* a-Al2O3 slab with 7.2 surface OH per nm², MoCl5 adsorbed on a full inhibitor layer of bis(dimethylamino)dimethylsilane (bound by SiMe2(NMe2)2 + H* → SiC4H12N* + C2H7N; 1.8 per nm²), 10 Pa gas pressure, 1.11 nm² cell: transition-state theory on rev-vdW-DF2//r2SCAN+rVV10 (remark: not checked against measurements; it binds more strongly between the inhibitors; one patch of a glass that a learned potential made; the slab has a lower form; with estimated vibrations) log10 of the equilibrium fractional coverage by the intact molecule at 400 °C, ignoring reactions -8.9
* amorphous 1:4:1 indium-gallium-zinc oxide, O atom (bonded to 1 In and 2 Ga; 2.88 Å from the defect) at an O vacancy holding two H (charge 0; as two H on metals; the missing O was bonded to 1 In and 2 Ga; nearest metals Ga at 2.1 Å, Ga at 2.4 Å, In at 2.5 Å, Ga at 2.9 Å and Ga at 3.3 Å): LAK on r2SCAN geometries (remark: such values missed their lab check; a learned potential made the glass) NQCC C_Q for ¹⁷O 3.94 MHz
* uncovered (0001) surface of beta-phase Si3N4, etch step *Si + *NH2 + HCl(g) → *Si-Cl + NH3(g) (HCl turning NH2 into NH3; once the site has reacted with 2 HCl), 1.50 nm² surface cell: RPBE//r2SCAN+rVV10 (remark: not checked against measurements; the surface is metastable, as it has a lower form) E_a (from the adsorbed state) 0.58 eV, E_TS (relative to separated reactants) 0.44 eV, reverse activation energy relative to the adsorbed products 1.97 eV, overall activation barrier including desorption (largest uphill energy difference from any state to a later one) 1.10 eV
* β-Ga2O3:Ti (C2/m) with [Ti] = 3.2×10²¹ cm⁻³ (8.33% of the Ga sites), neutral impurity under periodic boundary conditions, site surrounded by 6 O, cell held at the undoped r2SCAN lattice, without spin-orbit coupling: HSE06 on r2SCAN geometries (remark: not checked against measurements) magnetic moment per impurity atom 1 Bohr magnetons, Ti local moment 0.89 Bohr magnetons, magnetic moment on the atoms neighboring Ti -0.03 Bohr magnetons
* lanthanum-doped wurtzite GaN (4.17% of cation sites), stress-free, one Ga46La2N48 SQS, homogeneous ferroelectric reversal along the path through the layered-hexagonal nonpolar reference: r2SCAN (remark: the same calculation in r2SCAN+rVV10 missed its lab check; real films switch at far lower fields) intrinsic coercive field from the maximum slope of the switching path, forward 36.3 MV/cm, ideal coercive field from the steepest point of the switching energy profile, backward 36.3 MV/cm
* otherwise clean silicon (001)-2×1 surface with one germanium atom just beneath the site, reaction SiH2* → SiH* + H* (decomposition of an adsorbed fragment; the group's H moves to a surface Si atom that is two bonds from its site) bridging the two atoms of one dimer (Si and Si), 2.36 nm² surface cell: rev-vdW-DF2//r2SCAN+rVV10 (remark: r2SCAN+rVV10 missed its lab check on barriers; the path was followed in a higher electronic state) energy barrier 0.98 eV, activation energy of the reverse reaction 0.82 eV
* t-ZrO2:La (P42/nmc) with 12.5% La on the cation sublattice and 3.12% charge-compensating V_O on the O sublattice, in-plane lattice fixed to the polar phase's (111) plane at -2% biaxial strain, most stable orientation of this phase, one Zr28La4O62 special quasirandom structure: r2SCAN+rVV10 (remark: this method missed its lab check; the tetragonal cell is distorted, and is tetragonal only on average) average low-frequency dielectric constant at constant strain 34.1, clamped out-of-plane static dielectric constant, with the fourfold axis tilted about 55° from the normal 40.6, lowest principal static dielectric constant at constant strain 22.6, middle eigenvalue of the static dielectric tensor at fixed strain 31.3, greatest principal value of the static relative permittivity tensor at zero strain change 48.6
* reduced-density amorphous InGaZnO4 (ρ = 4.75 g cm⁻³), O atom (neighbours Ga at 1.84 Å (which has 3 O), Ga at 1.85 Å (4 O), Ga at 1.95 Å (4 O); 2.67 Å from the defect) at an O vacancy (charge +1; the missing O was bonded to 2 In and 1 Ga; nearest metals In at 1.6 Å, Ga at 1.9 Å, Zn at 2.5 Å, In at 2.8 Å and Ga at 3.0 Å): r2SCAN (remark: a learned potential made the glass; this form is never the stable one in HSE06) atomic s spin population ρ_s in the PAW sphere 0.003 electrons, α minus β p-electron population in the atom's PAW sphere 0.051 electrons